{"formula": "rhombohedral F₆PdSr", "sg": "R-3m", "xc": "PET-MAD-S 1.6+D3(BJ) (machine-learned potential)", "K0 [GPa]": 68}
{"formula": "monoclinic Mo₄W₅", "sg": "C2/m", "xc": "HSE06", "mean atomic volume [A^3/atom]": 15.6}
{"formula": "MgCd4S5", "sg": "R3m", "case": "-1.2% biaxial strain in the (11-20) plane", "xc": "PBEsol", "wavenumber of the lowest-lying optical phonon at the Brillouin zone centre (negative if imaginary) [1/cm]": 28.61}
{"formula": "trigonal CN₅Nb₅Ti", "sg": "P3m1", "xc": "r2SCAN", "density of electronic states g(E) within roughly 0.4 eV on either side of the Fermi level [states/eV per atom]": 0.410}